Within r2SCAN+rVV10, VBSe3 (R-3, no. 148) (600 K) is found to have a phonon frequency at which cumulative κ_lat reaches 50% of the total of 54 cm⁻¹ and a phonon frequency at which cumulative κ_lat reaches 90% of the total of 130 cm⁻¹.

Within r2SCAN+U and HSE06, SrTi3(BO3)4 (C2, no. 5) is found to have a vibrational frequency with the highest IR intensity of 1328 cm⁻¹, an intensity of the strongest IR band of 3613 km/mol, a sum of infrared (IR) band intensities of 27125 km/mol and a highest polar LO phonon frequency of 1460 cm⁻¹.